monoclinic AgCrHfS4 (space group P2/m, monoclinic); r²SCAN; average volume of silver atoms by Bader partitioning: 19.1 Å³; average volume of chromium atoms by Bader partitioning: 9.8 Å³; average volume of hafnium atoms by Bader partitioning: 11.9 Å³; average volume of sulfur atoms by Bader partitioning: 25.5 Å³
Zr3Pt2Ga4 (space group C2/m); r²SCAN; average volume of zirconium atoms by Bader partitioning: 14.6 Å³; average volume of platinum atoms by Bader partitioning: 23.4 Å³; average volume of gallium atoms by Bader partitioning: 16.4 Å³
La3ONTe2 (space group Pnma); r²SCAN+rVV10; average volume of lanthanum atoms by Bader partitioning: 21.9 Å³; average volume of oxygen atoms by Bader partitioning: 13.8 Å³; average volume of nitrogen atoms by Bader partitioning: 17.6 Å³; average volume of tellurium atoms by Bader partitioning: 45.6 Å³
hexagonal BaF9Zn3 (space group P6/mmm, hexagonal); r²SCAN; average volume of barium atoms by Bader partitioning: 27.4 Å³; average volume of zinc atoms by Bader partitioning: 8.0 Å³; average volume of fluorine atoms by Bader partitioning: 14.1 Å³
monoclinic Cu5F12Mn (space group C2/m, monoclinic); r²SCAN+U; average volume of copper atoms by Bader partitioning: 9.1 Å³; average volume of manganese atoms by Bader partitioning: 9.7 Å³; average volume of fluorine atoms by Bader partitioning: 12.8 Å³
orthorhombic AlGe5Zr3 (space group Amm2, orthorhombic); r²SCAN; average volume of zirconium atoms by Bader partitioning: 14.7 Å³; average volume of aluminum atoms by Bader partitioning: 13.2 Å³; average volume of germanium atoms by Bader partitioning: 21.2 Å³
orthorhombic Na2PtS2 (space group Cmc2_1, orthorhombic); r²SCAN; average volume of sodium atoms by Bader partitioning: 9.4 Å³; average volume of platinum atoms by Bader partitioning: 24.4 Å³; average volume of sulfur atoms by Bader partitioning: 28.4 Å³
cubic B6Er2Ni21 (space group Fm-3m, cubic); r²SCAN; average volume of erbium atoms by Bader partitioning: 12.9 Å³; average volume of nickel atoms by Bader partitioning: 10.7 Å³; average volume of boron atoms by Bader partitioning: 7.3 Å³